DFT results

crystal & case & functional & remark & log10 of the rate of passage through the TS in s⁻¹ per free site from the gas-phase reactant at 1 Torr and 25 °C & log10 of the rate of passage through the TS in s⁻¹ per free site from the gas-phase reactant at 1 Torr and 250 °C & log10 of the rate of passage through the TS in s⁻¹ per free site from the gas-phase reactant at 1 Torr and 600 °C & log10(k/s⁻¹) for barrier crossing from the adsorbed state at 25 °C & log10(k/s⁻¹) for barrier crossing from the adsorbed state at 250 °C & log10(k/s⁻¹) for barrier crossing from the adsorbed state at 600 °C \\
\hline
amorphous SiO$_{2}$ surface with 4.1 fluorine atoms per square nanometer & etch step (*O)3SiF + HCl(g) → (*O)2SiClF + *OH (HCl breaking the Si-O back bond), at the Si that starts bonded to F at 1.56, O at 1.61, O at 1.62 and O at 1.64 Å, whose 1.64 Å bond breaks, 1.45 nm² cell & transition-state theory on r²SCAN+rVV10 & this method missed its lab check on barriers; one patch of a glass that a learned potential made; one site of one small amorphous model; the surface is metastable, as it has a lower form & -18.9 & -9.8 & -4.9 & -14.2 & -3.5 & 2.2 \\